Simulation summary

Compound, Space group, Case, Functional, Remark, Ionisation energy [eV]
PtPBr, P3m1, "sheet, 1 layer", optB88-vdW, doubtful, 6.03
Ga2AlP3, Imm2, "(100) surface, 5.8 Å film", SCAN, -, 5.77
GaIn₂N₃, P3m1, "(112̄0) surface, thickness t = 6.8 Å", hybrid DFT (HSE06), -, 5.99
ordered Sn₀.₅Ge₀.₅O₂, -, "(001) thin film, t_film ≈ 8 Å, surface ∥ parent {101}_tet, S replacing the outermost O", LAK, -, 6.65
ordered ZnSe₀.₂Te₀.₈, I4̄, "(100) surface, thickness t = 18.9 Å", DFT (PBEsol), -, 5.26
ReVSeS₃, -, freestanding sheet, DFT (PBE), doubtful, 5.19
ordered Mg₀.₈Zn₀.₂O, I4/mmm, "(110) surface, thickness t = 8.5 Å", revPBE+D3(BJ), -, 4.60
hexagonal barium dichloride, -, "(101̄0) surface, thickness t = 6.9 Å", DFT (PBEsol), -, 7.53